First-principles data

Compound	Symmetry	Case	Method	Remark	Result
orthorhombic molybdenum monoboride	-	+1.2% biaxial strain parallel to (100)	revTPSS	-	density of states within about 0.2 eV of the Fermi energy 0.454 states/eV per atom; average band velocity magnitude at E_F 5.862 10⁵ m/s; strain energy E_s 5.571 meV atom⁻¹; mean in-plane stress (negative in compression) 7.284 GPa
W5Ti3	Im-3m	-	DFT (LDA)	-	density of states within about 0.2 eV of the Fermi energy 1.210 states/eV per atom; Hill-averaged shear modulus G_H 63.35 GPa; Hill Young's modulus E_H 175.0 GPa; elastic constant C11 341.4 GPa; elastic constant C12 199.0 GPa; elastic constant C44 58.59 GPa
Si4GeSn3	P2	+2.4% uniaxial strain along [001]	AM05	-	density of states within about 0.2 eV of the Fermi energy 0.041 states/eV per atom; strain energy E_s 3.479 meV atom⁻¹; uniaxial stress (tension positive) 1.860 GPa
B4N2PAs	R3m	+2.4% strain along [11-20], no Poisson relaxation	AM05	-	density of states within about 0.2 eV of the Fermi energy 0.018 states/eV per atom
PtRuMoW	Pmmm	-	DFT-PBEsol	-	density of states within about 0.2 eV of the Fermi energy 0.570 states/eV per atom; average band velocity magnitude at E_F 5.804 10⁵ m/s; Hill-averaged shear modulus G_H 177.9 GPa; Hill Young's modulus E_H 450.6 GPa; polarization-averaged intraband plasma energy 6.419 eV; orientationally averaged ρλ figure of merit 8.128 10⁻¹⁶ Ω m²
Ta2HfW5	Pmm2	-	DFT (LDA)	-	density of states within about 0.2 eV of the Fermi energy 0.900 states/eV per atom
ScRhPd2	P4/mmm	-	DFT-r2SCAN	-	density of states within about 0.2 eV of the Fermi energy 0.975 states/eV per atom; average band velocity magnitude at E_F 3.455 10⁵ m/s
Ag2Si	R-3m	lattice parameters set to Li2Si values	DFT-r2SCAN	-	density of states within about 0.2 eV of the Fermi energy 0.218 states/eV per atom; polarization-averaged intraband plasma energy 5.782 eV; Drude plasma frequency for light polarized in the basal plane 6.432 eV; free-carrier plasma energy in the c direction 4.188 eV; orientationally averaged ρλ figure of merit 14.87 10⁻¹⁶ Ω m²; basal-plane ρλ 12.00 10⁻¹⁶ Ω m²
RhMo7	P4/mmm	-	LAK	-	density of states within about 0.2 eV of the Fermi energy 0.992 states/eV per atom
AlNi2Mg	P4/mmm	uniaxially strained by +0.75% along [110]	WC	-	density of states within about 0.2 eV of the Fermi energy 0.536 states/eV per atom; average band velocity magnitude at E_F 4.927 10⁵ m/s
GaCuPdIr	F-43m	+1% biaxial strain parallel to (001)	rSCAN	-	density of states within about 0.2 eV of the Fermi energy 0.329 states/eV per atom; average band velocity magnitude at E_F 5.993 10⁵ m/s; strain energy E_s 1.628 meV atom⁻¹; mean in-plane stress (negative in compression) 2.004 GPa
Au2ScHgSi2	P-6m2	-	DFT-HSE06	-	density of states within about 0.2 eV of the Fermi energy 0.260 states/eV per atom
RhTi2Mg	P4mm	pressure: 6 GPa	PBEsol+SOC	-	density of states within about 0.2 eV of the Fermi energy 0.461 states/eV per atom
AlRh5CoMo	Pmmm	-	DFT-HSE06	-	density of states within about 0.2 eV of the Fermi energy 0.367 states/eV per atom
Mg3Cu2Zn	Cmmm	on the lattice of Mg3Au2Zn	r2SCAN+SOC	-	density of states within about 0.2 eV of the Fermi energy 0.292 states/eV per atom
ZnAg3La4	P4/mmm	pressure: 4 GPa	vdW-DF3-opt2	-	density of states within about 0.2 eV of the Fermi energy 1.008 states/eV per atom
AlNb	P2_1/m	-	DFT-r2SCAN	-	density of states within about 0.2 eV of the Fermi energy 0.497 states/eV per atom; average band velocity magnitude at E_F 4.498 10⁵ m/s; polarization-averaged intraband plasma energy 4.459 eV; orientationally averaged ρλ figure of merit 13.57 10⁻¹⁶ Ω m²
Rh2Zr	Fd-3m	-	DFT-PBEsol	-	density of states within about 0.2 eV of the Fermi energy 1.030 states/eV per atom; Hill-averaged shear modulus G_H 102.9 GPa; Hill Young's modulus E_H 267.7 GPa; elastic constant C11 328.5 GPa; elastic constant C12 171.9 GPa; elastic constant C44 123.6 GPa
RhAgW2	Pmm2	-	mBEEF	-	density of states within about 0.2 eV of the Fermi energy 0.665 states/eV per atom; average band velocity magnitude at E_F 4.146 10⁵ m/s
HfW	Fd-3m	-	DFT-r2SCAN	-	density of states within about 0.2 eV of the Fermi energy 0.997 states/eV per atom; average band velocity magnitude at E_F 5.706 10⁵ m/s
hcp Au	P63/mmc	-	OFR2	-	density of states within about 0.2 eV of the Fermi energy 0.292 states/eV per atom; average band velocity magnitude at E_F 13.22 10⁵ m/s
Ir5CuAl4	P4/mmm	-	HSEsol	-	density of states within about 0.2 eV of the Fermi energy 0.173 states/eV per atom
MnPt2	Immm	on the lattice of VPt2	DFT-r2SCAN	-	density of states within about 0.2 eV of the Fermi energy 0.911 states/eV per atom; average band velocity magnitude at E_F 3.916 10⁵ m/s; spin polarization near E_F 31.69 %; largest single-site spin moment (m_max) 3.977 Bohr magnetons
Ti3Te	Pm-3n	-	DFT-HSE06	-	density of states within about 0.2 eV of the Fermi energy 1.208 states/eV per atom
Pd2WTi3	Cmmm	pressure: 4.5 GPa	r2SCAN+SOC	-	density of states within about 0.2 eV of the Fermi energy 0.887 states/eV per atom
Pt5Ta	C2/m	+3% biaxial strain parallel to (001)	vdW-DF-C09	-	density of states within about 0.2 eV of the Fermi energy 0.676 states/eV per atom; strain energy E_s 29.77 meV atom⁻¹; mean in-plane stress (negative in compression) 9.838 GPa
GePbCSn	P-4m2	-	DFT (LDA)	-	density of states within about 0.2 eV of the Fermi energy 0.208 states/eV per atom
GeSbTe3	P2_1/m	-	DFT-HSE06	doubtful	density of states within about 0.2 eV of the Fermi energy 0.470 states/eV per atom
AlNi4CuP	P4/mmm	-	HISS	-	density of states within about 0.2 eV of the Fermi energy 0.323 states/eV per atom
Y3AsTe2	P-3m1	+0.75% biaxial strain parallel to (0001)	DFT-HSE06	-	density of states within about 0.2 eV of the Fermi energy 0.396 states/eV per atom; strain energy E_s 0.969 meV atom⁻¹; mean in-plane stress (negative in compression) 0.751 GPa
Pd2Co3La	Cmmm	uniaxially strained by -1% along [010]	DFT-r2SCAN	-	density of states within about 0.2 eV of the Fermi energy 0.856 states/eV per atom; spin polarization near E_F -67.71 %; largest single-site spin moment (m_max) 1.915 Bohr magnetons; strain energy E_s 0.649 meV atom⁻¹; uniaxial stress (tension positive) -0.962 GPa
Y2AlSi2	Immm	+1% biaxial strain in the (001) plane	LDA (VWN)	-	density of states within about 0.2 eV of the Fermi energy 0.508 states/eV per atom